First-principles data

PBEsol run on Zn3ZrSc, thin (010)-oriented layer, ≈13-Å-thick layer with the outermost Sc substituted by Er, indices in the ordered crystal's lattice basis finished: avg. NN distance rNN = 2.648 Å, thickness between the outermost atoms = 11.26 Å, substituent–host nearest-neighbor distance in the film = 2.958 Å
HSE06+D3 run on In2TeSe (space group No. 8), freestanding sheet, 2 layers thick finished: avg. NN distance rNN = 2.718 Å, thickness between the outermost atoms = 8.980 Å, mean layer spacing = 5.509 Å
r2SCAN run on (100) RhHfSi surface (space group No. 62), thickness t = 12.9 Å finished: avg. NN distance rNN = 2.493 Å, film thickness t from the outermost nuclear positions = 12.21 Å, shortest nearest-neighbor distance = 2.348 Å
r2SCAN run on (110) Mn2NbZr surface (space group No. 225), thickness t = 8.7 Å finished: avg. NN distance rNN = 2.678 Å, film thickness t from the outermost nuclear positions = 8.092 Å, shortest nearest-neighbor distance = 2.585 Å
PBEsol run on (11-20) AgNa4Cl5 surface (space group No. 166), thickness t = 7.9 Å finished: avg. NN distance rNN = 2.656 Å, film thickness t from the outermost nuclear positions = 6.157 Å, shortest nearest-neighbor distance = 2.469 Å
PBEsol run on (100) rutile IrO2 surface, thickness t = 6.7 Å finished: avg. NN distance rNN = 1.947 Å, film thickness t from the outermost nuclear positions = 6.496 Å, shortest nearest-neighbor distance = 1.943 Å
r2SCAN run on NiAl5 (space group P-3m1), (10-10) surface, 7.3 Å film finished: avg. NN distance rNN = 2.562 Å, film thickness t from the outermost nuclear positions = 7.404 Å, shortest nearest-neighbor distance = 2.384 Å
r2SCAN run on (0001) Ga3Cu3Rh surface (space group No. 176), thickness t = 6.2 Å finished: avg. NN distance rNN = 2.552 Å, film thickness t from the outermost nuclear positions = 4.517 Å, shortest nearest-neighbor distance = 2.541 Å
PBEsol run on Fe3GaAl (space group R-3m), (10-11) surface, 16.7 Å film finished: avg. NN distance rNN = 2.422 Å, film thickness t from the outermost nuclear positions = 15.60 Å, shortest nearest-neighbor distance = 2.306 Å
r2SCAN run on (010) Y6PSe3S2 surface (space group No. 12), thickness t = 5.9 Å finished: avg. NN distance rNN = 2.745 Å, film thickness t from the outermost nuclear positions = 4.250 Å, shortest nearest-neighbor distance = 2.648 Å
r2SCAN run on (010) K2N2Cl surface (space group No. 12), thickness t = 12.6 Å finished: avg. NN distance rNN = 2.178 Å, film thickness t from the outermost nuclear positions = 10.79 Å, shortest nearest-neighbor distance = 1.146 Å
PBEsol run on TiPd2, (001) film, about 9 Å thick, with Au for the outermost Pd finished: avg. NN distance rNN = 2.669 Å, thickness between the outermost atoms = 7.230 Å, substituent–host nearest-neighbor distance in the film = 2.749 Å
r2SCAN run on (10-10) Sr7Ba2 surface (space group No. 164), thickness t = 11.6 Å finished: avg. NN distance rNN = 4.116 Å, film thickness t from the outermost nuclear positions = 9.677 Å, shortest nearest-neighbor distance = 4.069 Å
PBEsol run on Zn9Hf2Sc, thin (100)-oriented layer, ≈8-Å-thick layer with the outermost Zn substituted by Hg, indices in the ordered crystal's lattice basis finished: avg. NN distance rNN = 2.604 Å, thickness between the outermost atoms = 7.953 Å, substituent–host nearest-neighbor distance in the film = 2.499 Å
r2SCAN run on (001) Cu3Ag2 surface (space group No. 139), thickness t = 8.7 Å finished: avg. NN distance rNN = 2.556 Å, film thickness t from the outermost nuclear positions = 6.557 Å, shortest nearest-neighbor distance = 2.472 Å
r2SCAN run on (010) Bi3PtBa surface (space group No. 31), thickness t = 6.5 Å finished: avg. NN distance rNN = 2.915 Å, film thickness t from the outermost nuclear positions = 4.751 Å, shortest nearest-neighbor distance = 2.767 Å
r2SCAN run on (100) Al2Pt5Y surface (space group No. 139), thickness t = 4.1 Å finished: avg. NN distance rNN = 2.577 Å, film thickness t from the outermost nuclear positions = 2.396 Å, shortest nearest-neighbor distance = 2.519 Å
PBEsol run on Cu3AgPd2, thin (101)-oriented layer, t_film ≈ 8 Å, surface ∥ parent {310}_cubic, outermost Cu → Li finished: avg. NN distance rNN = 2.545 Å, thickness between the outermost atoms = 7.695 Å, substituent–host nearest-neighbor distance in the film = 2.520 Å
PBEsol run on Mn (space group Pm-3n), (111) surface, 5.4 Å film (remark: doubtful) finished: avg. NN distance rNN = 2.310 Å, film thickness t from the outermost nuclear positions = 5.169 Å, shortest nearest-neighbor distance = 2.275 Å
r2SCAN run on La3Pt2In3 (space group P-62m), (10-10) surface, 13.5 Å film finished: avg. NN distance rNN = 2.983 Å, film thickness t from the outermost nuclear positions = 12.16 Å, shortest nearest-neighbor distance = 2.893 Å
HSE06+D3 run on Bi2SSe2 (space group No. 160), freestanding sheet, 3 layers thick finished: avg. NN distance rNN = 2.836 Å, thickness between the outermost atoms = 26.41 Å, mean layer spacing = 9.787 Å
HSE06 run on Cs2NaFeCl6 double perovskite (space group Fm-3m), (110) surface, 10.9 Å film finished: avg. NN distance rNN = 2.660 Å, film thickness t from the outermost nuclear positions = 10.67 Å, shortest nearest-neighbor distance = 2.272 Å
r2SCAN run on Au4Cu2Zn3 (space group C2/m), (001) surface, 17.7 Å film finished: avg. NN distance rNN = 2.642 Å, film thickness t from the outermost nuclear positions = 15.65 Å, shortest nearest-neighbor distance = 2.621 Å
HSE06 run on (100) RhInO3 surface (space group No. 62), thickness t = 10.8 Å finished: avg. NN distance rNN = 2.014 Å, film thickness t from the outermost nuclear positions = 9.808 Å, shortest nearest-neighbor distance = 1.909 Å